Computed values

* InGaZnO₄ in the amorphous phase, Ga atom (bonded to 5 O; 2.79 Å from the defect) at an O vacancy holding one H (charge +1; as H on metal; the missing O was bonded to 1 In, 1 Ga and 1 Zn; nearest metals Ga at 2.0 Å, In at 2.3 Å, Zn at 2.5 Å, Ga at 2.8 Å and Ga at 3.2 Å): HSE06 on r²SCAN geometries (remark: such values missed their lab check; a learned potential made the glass) ⁷¹Ga QCC (C_Q) 18.2 MHz